DFT results

formula & case & method & remark & log10 of the desorption rate constant in s⁻¹ (200 °C) & log10 of the desorption rate constant in s⁻¹ (300 °C) & log10 of the desorption rate constant in s⁻¹ (400 °C) \\
\hline
adsorbed Al(N(CH$_{3}$)$_{2}$)Cl$_{2}$ on the Al-terminated (100) facet of RuAl & - & detailed balance with unit sticking on r2SCAN+rVV10//rev-vdW-DF2 & the same calculation in rev-vdW-DF2 missed its lab check on binding energies & -13.0 & -7.5 & -3.7 \\
SiF$_{2}$ on Mo(111) & - & detailed balance with unit sticking on r2SCAN+rVV10//rev-vdW-DF2 & the same calculation in rev-vdW-DF2 missed its lab check on binding energies & -20.8 & -14.3 & -9.7 \\
CH4 adsorbed on Al/Ir-terminated IrAl(110) & - & detailed balance with unit sticking on rev-vdW-DF2 & this method missed its lab check on binding energies & 11.6 & 11.6 & 11.6 \\
CH$_{3}$ adsorbed on the Co/Si termination of CoSi(100) & - & detailed balance with unit sticking on rev-vdW-DF2 & this method missed its lab check on binding energies & -6.6 & -2.6 & 0.2 \\
Al(C$_{2}$H$_{5}$)Cl$_{2}$ adsorbed on an aluminum-terminated γ-TiAl(110) slab & - & detailed balance with unit sticking on r2SCAN+rVV10//rev-vdW-DF2 & the same calculation in rev-vdW-DF2 missed its lab check on binding energies; the slab's lower magnetic state isn't used & -2.6 & 0.9 & 3.3 \\
N2 adsorbed on Co(0001) & - & detailed balance with unit sticking on rev-vdW-DF2 & this method missed its lab check on binding energies & 9.7 & 10.6 & 11.2 \\
SiBr$_{3}$I adsorbate on (021)-oriented C49 TiSi$_{2}$ terminated by its Si plane (lattice constants a < c < b) & - & detailed balance with unit sticking on optB88-vdW//rev-vdW-DF2 & the same calculation in rev-vdW-DF2 missed its lab check on binding energies & 10.0 & 11.1 & 11.9 \\
BHF$_{2}$ on Ir(211) & - & detailed balance with unit sticking on optB88-vdW//rev-vdW-DF2 & the same calculation in rev-vdW-DF2 missed its lab check on binding energies; some starts fell apart, so it may be short-lived & 12.1 & 12.4 & 12.6 \\
SiCl$_{2}$F$_{2}$(ads) on IrSi(011) (b < a < c setting) with outermost Si layer & - & detailed balance with unit sticking on optB88-vdW//rev-vdW-DF2 & the same calculation in rev-vdW-DF2 missed its lab check on binding energies & 11.6 & 12.3 & 12.7 \\
adsorbed H$_{2}$ on β-phase Mo$_{2}$N(001) with a mixed Mo–N termination & - & detailed balance with unit sticking on rev-vdW-DF2 & this method missed its lab check on binding energies & 9.6 & 10.5 & 11.2 \\
NO adsorbed on N-terminated ε-TaN(10-11) & - & detailed balance with unit sticking on r2SCAN+rVV10//rev-vdW-DF2 & the same calculation in rev-vdW-DF2 missed its lab check on binding energies & -31.8 & -23.3 & -17.3 \\
NHNH on Cu(111) & - & detailed balance with unit sticking on r2SCAN+rVV10//rev-vdW-DF2 & the same calculation in rev-vdW-DF2 missed its lab check on binding energies & 3.1 & 5.4 & 7.0 \\
Al(C$_{2}$H$_{5}$)$_{2}$(acac) on Al/Ni-terminated NiAl(110) & acac: acetylacetonate & detailed balance with unit sticking on optB88-vdW//rev-vdW-DF2 & the same calculation in rev-vdW-DF2 missed its lab check on binding energies & 8.9 & 11.0 & 12.4 \\
atomic Br adsorbed on Mo/Si-terminated tetragonal MoSi2(110) & - & detailed balance with unit sticking on RPBE//rev-vdW-DF2 & the same calculation in rev-vdW-DF2 missed its lab check on binding energies & -15.5 & -10.4 & -6.8 \\
CH$_{3}$NCH$_{2}$ adsorbed on the Si-terminated HfSi(210) surface (b < c < a) & - & detailed balance with unit sticking on rev-vdW-DF2 & this method missed its lab check on binding energies & 0.5 & 3.5 & 5.6 \\
CF$_{2}$O on Ru(0001) & - & detailed balance with unit sticking on rev-vdW-DF2 & this method missed its lab check on binding energies; some starts fell apart, so it may be short-lived & 8.1 & 9.6 & 10.7 \\
Al(CH3)2Cl adsorbed on Al/Rh-terminated RhAl(110) & - & detailed balance with unit sticking on rev-vdW-DF2 & this method missed its lab check on binding energies & 1.6 & 4.5 & 6.4 \\
AlHF$_{2}$(ads) on Al$_{3}$Ti(110) with Al termination & - & detailed balance with unit sticking on optB88-vdW//rev-vdW-DF2 & the same calculation in rev-vdW-DF2 missed its lab check on binding energies & -2.0 & 1.3 & 3.6 \\
WOF on W(110) & - & detailed balance with unit sticking on rev-vdW-DF2 & this method missed its lab check on binding energies & -48.6 & -37.0 & -28.8 \\
Hhfac adsorbed on Rh(211) & Hhfac: hexafluoroacetylacetone (enol) & detailed balance with unit sticking on rev-vdW-DF2 & this method missed its lab check on binding energies & -3.8 & 0.2 & 2.9 \\
c-[C(CHCH$_{3}$)CHCHCHCH] adsorbed on CoSi$_{2}$(111) with Si termination & - & detailed balance with unit sticking on optB88-vdW//rev-vdW-DF2 & the same calculation in rev-vdW-DF2 missed its lab check on binding energies & 2.3 & 5.1 & 7.1 \\
CH$_{2}$CO on Pt(111) & - & detailed balance with unit sticking on optB88-vdW//rev-vdW-DF2 & the same calculation in rev-vdW-DF2 missed its lab check on binding energies & -1.2 & 2.0 & 4.2 \\
AlH$_{2}$F(ads) on Al$_{3}$Ta(110) with Al termination & - & detailed balance with unit sticking on rev-vdW-DF2 & this method missed its lab check on binding energies & -3.7 & -0.1 & 2.4 \\
SiCl$_{3}$CH$_{3}$(ads) on PtSi(011) (b < a < c setting) with outermost Si layer & - & detailed balance with unit sticking on rev-vdW-DF2 & this method missed its lab check on binding energies & 12.4 & 12.9 & 13.3 \\